HSE06 gives sodium strontium indium oxide (Na2SrIn2O5) (Cm) a formation enthalpy of -1.84 eV atom⁻¹.